We ran HSE06 + spin-orbit coupling on positive charge carriers (holes) in AgLaOS [P4/nmm] and found that its Seebeck coefficient at room temperature and a carrier concentration of 1e+18 cm⁻³ is 540 μV K⁻¹, its Seebeck coefficient at room temperature and a carrier concentration of 1e+19 cm⁻³ is 346 μV K⁻¹, its Seebeck coefficient at room temperature and a carrier concentration of 1e+20 cm⁻³ is 172 μV K⁻¹ and its Seebeck coefficient at room temperature and a carrier concentration of 1e+21 cm⁻³ is 51 μV K⁻¹.
We ran r2SCAN + spin-orbit coupling on electrons as charge carriers in YHSe [P-6m2] and found that its Seebeck coefficient at room temperature and a carrier concentration of 1e+18 cm⁻³ is -340 μV K⁻¹, its Seebeck coefficient at room temperature and a carrier concentration of 1e+19 cm⁻³ is -157 μV K⁻¹ and its Seebeck coefficient at room temperature and a carrier concentration of 1e+20 cm⁻³ is -55 μV K⁻¹.
We ran HSE06 + spin-orbit coupling on holes in BaMo2O4(PO4)2 [P21/c] (remark: The holes are so heavy that they may hop rather than move in bands, which the calculation assumes) and found that its Seebeck coefficient at room temperature and a carrier concentration of 1e+18 cm⁻³ is 772 μV K⁻¹, its Seebeck coefficient at room temperature and a carrier concentration of 1e+19 cm⁻³ is 573 μV K⁻¹, its Seebeck coefficient at room temperature and a carrier concentration of 1e+20 cm⁻³ is 375 μV K⁻¹ and its Seebeck coefficient at room temperature and a carrier concentration of 1e+21 cm⁻³ is 176 μV K⁻¹.
When positive charge carriers (holes) in Ba$_{2}$SiP$_{2}$ [P2$_{1}$/c] is calculated with HSE06 + spin-orbit coupling, the Seebeck coefficient at room temperature and a carrier concentration of 1e+18 cm⁻³ is 447 μV K⁻¹, the Seebeck coefficient at room temperature and a carrier concentration of 1e+19 cm⁻³ is 255 μV K⁻¹, the Seebeck coefficient at room temperature and a carrier concentration of 1e+20 cm⁻³ is 101 μV K⁻¹ and the Seebeck coefficient at room temperature and a carrier concentration of 1e+21 cm⁻³ is 50 μV K⁻¹.
We ran HSE06 + spin-orbit coupling on electrons in CaPb3 [Pm-3m] and found that its Seebeck coefficient at room temperature and a carrier concentration of 1e+18 cm⁻³ is -13 μV K⁻¹, its Seebeck coefficient at room temperature and a carrier concentration of 1e+19 cm⁻³ is -13 μV K⁻¹, its Seebeck coefficient at room temperature and a carrier concentration of 1e+20 cm⁻³ is -14 μV K⁻¹ and its Seebeck coefficient at room temperature and a carrier concentration of 1e+21 cm⁻³ is -33 μV K⁻¹.
When positive charge carriers (holes) in ordered BiTe$_{0.5}$S$_{2.5}$ [Cmcm] is calculated with HSE06 + spin-orbit coupling, the Seebeck coefficient at room temperature and a carrier concentration of 1e+18 cm⁻³ is 533 μV K⁻¹, the Seebeck coefficient at room temperature and a carrier concentration of 1e+19 cm⁻³ is 339 μV K⁻¹, the Seebeck coefficient at room temperature and a carrier concentration of 1e+20 cm⁻³ is 168 μV K⁻¹ and the Seebeck coefficient at room temperature and a carrier concentration of 1e+21 cm⁻³ is 45 μV K⁻¹.
We ran r2SCAN + spin-orbit coupling on positive charge carriers (holes) in GaNa$_{5}$Ge$_{2}$ [P2$_{1}$/m] (remark: The undoped crystal's own electrons and holes change the coefficient by 10 μV/K or more up to 10¹⁹ per cm³ at 600 K and up to 10²⁰ at 900 K, and the second set's often at heavier doping and lower temperature too. Those values, of which some even have their sign reversed, hang on the gap, and on giving electrons and holes the same relaxation time. r2SCAN usually makes a gap too narrow. HSE06 gives these bands a gap of 0.38 eV) and found that its Seebeck coefficient at room temperature and a carrier concentration of 1e+18 cm⁻³ is 570 μV K⁻¹, its Seebeck coefficient at room temperature and a carrier concentration of 1e+19 cm⁻³ is 374 μV K⁻¹, its Seebeck coefficient at room temperature and a carrier concentration of 1e+20 cm⁻³ is 195 μV K⁻¹ and its Seebeck coefficient at room temperature and a carrier concentration of 1e+21 cm⁻³ is 89 μV K⁻¹.
We ran r2SCAN + spin-orbit coupling on electrons as charge carriers in CuBiCaS$_{3}$ [P2$_{1}$/m] (remark: The undoped crystal's own electrons and holes change the coefficient by 10 μV/K or more up to 10¹⁸ per cm³ at 600 K and up to 10¹⁹ at 900 K, and the second set's often at heavier doping and lower temperature too. Those values hang on the gap, and on giving electrons and holes the same relaxation time. r2SCAN usually makes a gap too narrow. HSE06 gives these bands a gap of 1.22 eV) and found that its Seebeck coefficient at room temperature and a carrier concentration of 1e+18 cm⁻³ is -519 μV K⁻¹, its Seebeck coefficient at room temperature and a carrier concentration of 1e+19 cm⁻³ is -322 μV K⁻¹, its Seebeck coefficient at room temperature and a carrier concentration of 1e+20 cm⁻³ is -131 μV K⁻¹ and its Seebeck coefficient at room temperature and a carrier concentration of 1e+21 cm⁻³ is -27 μV K⁻¹.
When electrons as charge carriers in alpha-Bi$_{2}$O$_{5}$Se is calculated with r2SCAN + spin-orbit coupling, the Seebeck coefficient at room temperature and a carrier concentration of 1e+18 cm⁻³ is -567 μV K⁻¹, the Seebeck coefficient at room temperature and a carrier concentration of 1e+19 cm⁻³ is -369 μV K⁻¹, the Seebeck coefficient at room temperature and a carrier concentration of 1e+20 cm⁻³ is -180 μV K⁻¹ and the Seebeck coefficient at room temperature and a carrier concentration of 1e+21 cm⁻³ is -41 μV K⁻¹.
When positive charge carriers (holes) in NaCaSiO$_{4}$H [P2$_{1}$] is calculated with r2SCAN + spin-orbit coupling (remark: The holes are so heavy that they may hop rather than move in bands, which the calculation assumes), the Seebeck coefficient at room temperature and a carrier concentration of 1e+18 cm⁻³ is 759 μV K⁻¹, the Seebeck coefficient at room temperature and a carrier concentration of 1e+19 cm⁻³ is 561 μV K⁻¹, the Seebeck coefficient at room temperature and a carrier concentration of 1e+20 cm⁻³ is 363 μV K⁻¹ and the Seebeck coefficient at room temperature and a carrier concentration of 1e+21 cm⁻³ is 172 μV K⁻¹.
We ran r2SCAN + spin-orbit coupling on positive charge carriers (holes) in SrZnC$_{2}$N$_{4}$ [Cmcm] and found that its Seebeck coefficient at room temperature and a carrier concentration of 1e+18 cm⁻³ is 605 μV K⁻¹, its Seebeck coefficient at room temperature and a carrier concentration of 1e+19 cm⁻³ is 407 μV K⁻¹, its Seebeck coefficient at room temperature and a carrier concentration of 1e+20 cm⁻³ is 215 μV K⁻¹ and its Seebeck coefficient at room temperature and a carrier concentration of 1e+21 cm⁻³ is 71 μV K⁻¹.
When electrons as charge carriers in HoB$_{2}$C$_{2}$ [P4/mbm] is calculated with r2SCAN + spin-orbit coupling (remark: The undoped crystal's own electrons and holes change the coefficient by 10 μV/K or more up to 10²⁰ per cm³ at 300 K, up to 10²¹ at 600 K and up to 10²¹ at 900 K, and the second set's often at heavier doping and lower temperature too. Those values hang on the overlap, and on giving electrons and holes the same relaxation time. r2SCAN can close a real gap. In the DFT code and without spin-orbit coupling, HSE06 gives these bands no gap), the Seebeck coefficient at room temperature and a carrier concentration of 1e+18 cm⁻³ is -5 μV K⁻¹, the Seebeck coefficient at room temperature and a carrier concentration of 1e+19 cm⁻³ is -5 μV K⁻¹, the Seebeck coefficient at room temperature and a carrier concentration of 1e+20 cm⁻³ is -5 μV K⁻¹ and the Seebeck coefficient at room temperature and a carrier concentration of 1e+21 cm⁻³ is -4 μV K⁻¹.
We ran r2SCAN + spin-orbit coupling on electrons as charge carriers in Ba$_{3}$B$_{2}$O$_{6}$ [R-3c] and found that its Seebeck coefficient at room temperature and a carrier concentration of 1e+18 cm⁻³ is -416 μV K⁻¹, its Seebeck coefficient at room temperature and a carrier concentration of 1e+19 cm⁻³ is -230 μV K⁻¹, its Seebeck coefficient at room temperature and a carrier concentration of 1e+20 cm⁻³ is -130 μV K⁻¹ and its Seebeck coefficient at room temperature and a carrier concentration of 1e+21 cm⁻³ is -96 μV K⁻¹.
We ran r2SCAN + spin-orbit coupling on electrons as charge carriers in LiMgN$_{2}$H$_{18}$B$_{3}$ [P6$_{3}$/m] and found that its Seebeck coefficient at room temperature and a carrier concentration of 1e+18 cm⁻³ is -466 μV K⁻¹, its Seebeck coefficient at room temperature and a carrier concentration of 1e+19 cm⁻³ is -272 μV K⁻¹, its Seebeck coefficient at room temperature and a carrier concentration of 1e+20 cm⁻³ is -106 μV K⁻¹ and its Seebeck coefficient at room temperature and a carrier concentration of 1e+21 cm⁻³ is -50 μV K⁻¹.
When electrons in Ca3P3N7 [P2/c] is calculated with r2SCAN + spin-orbit coupling, the Seebeck coefficient at room temperature and a carrier concentration of 1e+18 cm⁻³ is -548 μV K⁻¹, the Seebeck coefficient at room temperature and a carrier concentration of 1e+19 cm⁻³ is -352 μV K⁻¹, the Seebeck coefficient at room temperature and a carrier concentration of 1e+20 cm⁻³ is -176 μV K⁻¹ and the Seebeck coefficient at room temperature and a carrier concentration of 1e+21 cm⁻³ is -87 μV K⁻¹.
We ran r2SCAN + spin-orbit coupling on electrons in HgZnS2 [Pmn21] and found that its Seebeck coefficient at room temperature and a carrier concentration of 1e+18 cm⁻³ is -226 μV K⁻¹, its Seebeck coefficient at room temperature and a carrier concentration of 1e+19 cm⁻³ is -79 μV K⁻¹ and its Seebeck coefficient at room temperature and a carrier concentration of 1e+20 cm⁻³ is -24 μV K⁻¹.
When holes in YAgOTe [P4/nmm] is calculated with HSE06 + spin-orbit coupling, the Seebeck coefficient at room temperature and a carrier concentration of 1e+18 cm⁻³ is 426 μV K⁻¹, the Seebeck coefficient at room temperature and a carrier concentration of 1e+19 cm⁻³ is 242 μV K⁻¹, the Seebeck coefficient at room temperature and a carrier concentration of 1e+20 cm⁻³ is 146 μV K⁻¹ and the Seebeck coefficient at room temperature and a carrier concentration of 1e+21 cm⁻³ is 73 μV K⁻¹.
We ran HSE06 + spin-orbit coupling on positive charge carriers (holes) in ZrPbO$_{3}$ [R-3] and found that its Seebeck coefficient at room temperature and a carrier concentration of 1e+18 cm⁻³ is 478 μV K⁻¹, its Seebeck coefficient at room temperature and a carrier concentration of 1e+19 cm⁻³ is 284 μV K⁻¹, its Seebeck coefficient at room temperature and a carrier concentration of 1e+20 cm⁻³ is 116 μV K⁻¹ and its Seebeck coefficient at room temperature and a carrier concentration of 1e+21 cm⁻³ is 36 μV K⁻¹.
We ran HSE06 + spin-orbit coupling on holes in HfZr2N4 [Cmcm] and found that its Seebeck coefficient at room temperature and a carrier concentration of 1e+18 cm⁻³ is 510 μV K⁻¹, its Seebeck coefficient at room temperature and a carrier concentration of 1e+19 cm⁻³ is 315 μV K⁻¹, its Seebeck coefficient at room temperature and a carrier concentration of 1e+20 cm⁻³ is 147 μV K⁻¹ and its Seebeck coefficient at room temperature and a carrier concentration of 1e+21 cm⁻³ is 42 μV K⁻¹.
When positive charge carriers (holes) in Sb$_{2}$Te$_{3}$ [C2/m] is calculated with HSE06 + spin-orbit coupling, the Seebeck coefficient at room temperature and a carrier concentration of 1e+18 cm⁻³ is 366 μV K⁻¹, the Seebeck coefficient at room temperature and a carrier concentration of 1e+19 cm⁻³ is 184 μV K⁻¹, the Seebeck coefficient at room temperature and a carrier concentration of 1e+20 cm⁻³ is 85 μV K⁻¹ and the Seebeck coefficient at room temperature and a carrier concentration of 1e+21 cm⁻³ is 25 μV K⁻¹.
We ran r2SCAN + spin-orbit coupling on positive charge carriers (holes) in NiKIO$_{6}$ [P312] (remark: The holes are so heavy that they may hop rather than move in bands, which the calculation assumes) and found that its Seebeck coefficient at room temperature and a carrier concentration of 1e+18 cm⁻³ is 721 μV K⁻¹, its Seebeck coefficient at room temperature and a carrier concentration of 1e+19 cm⁻³ is 523 μV K⁻¹, its Seebeck coefficient at room temperature and a carrier concentration of 1e+20 cm⁻³ is 328 μV K⁻¹ and its Seebeck coefficient at room temperature and a carrier concentration of 1e+21 cm⁻³ is 149 μV K⁻¹.
When electrons as charge carriers in ZrCuBiS$_{4}$ [Imma] is calculated with HSE06 + spin-orbit coupling, the Seebeck coefficient at room temperature and a carrier concentration of 1e+18 cm⁻³ is -394 μV K⁻¹, the Seebeck coefficient at room temperature and a carrier concentration of 1e+19 cm⁻³ is -207 μV K⁻¹, the Seebeck coefficient at room temperature and a carrier concentration of 1e+20 cm⁻³ is -85 μV K⁻¹ and the Seebeck coefficient at room temperature and a carrier concentration of 1e+21 cm⁻³ is -22 μV K⁻¹.
We ran r2SCAN + spin-orbit coupling on positive charge carriers (holes) in Mo$_{2}$PbTl$_{2}$O$_{8}$ [R-3m] and found that its Seebeck coefficient at room temperature and a carrier concentration of 1e+18 cm⁻³ is 732 μV K⁻¹, its Seebeck coefficient at room temperature and a carrier concentration of 1e+19 cm⁻³ is 534 μV K⁻¹, its Seebeck coefficient at room temperature and a carrier concentration of 1e+20 cm⁻³ is 338 μV K⁻¹ and its Seebeck coefficient at room temperature and a carrier concentration of 1e+21 cm⁻³ is 150 μV K⁻¹.
When electrons in BaAu2Se2 [I41/amd] is calculated with r2SCAN + spin-orbit coupling, the Seebeck coefficient at room temperature and a carrier concentration of 1e+18 cm⁻³ is -454 μV K⁻¹, the Seebeck coefficient at room temperature and a carrier concentration of 1e+19 cm⁻³ is -260 μV K⁻¹, the Seebeck coefficient at room temperature and a carrier concentration of 1e+20 cm⁻³ is -94 μV K⁻¹ and the Seebeck coefficient at room temperature and a carrier concentration of 1e+21 cm⁻³ is -24 μV K⁻¹.